Simulation summary

Calculations on NaAcPo2(11-20) (R-3m) (slab thickness = 7.2 Å) with DFT-r2SCAN yield an electron affinity (EA) of 2.92 eV.

With HISS, we obtain for the (010) surface of Cd3Zn2Te5 (cadmium zinc telluride) (Cm) (slab thickness = 8.9 Å) an electron affinity (EA) of 3.38 eV.